{"compound": "Tl2TeSe4", "space_group": "C2/m", "method": "r²SCAN+rVV10", "O2 mass uptake (step 1) [%]": 3.8}
{"compound": "K2RuBr6", "space_group": "I4/mmm", "method": "DFT (r2SCAN)", "maximum atomic magnetic moment μ_max [μ_B]": 1.40, "magnetization [T]": 0.00, "lowest energy among non-FM spin configurations, referenced to FM [meV per magnetic atom]": -20}
{"compound": "KCr3O2N2", "space_group": "R-3m", "method": "DFT (r2SCAN)", "enthalpy of formation [eV per atom]": -1.49}
{"compound": "ZnFeSn2O6", "space_group": "P1", "method": "r²SCAN+U", "enthalpy of formation [eV per atom]": -1.77}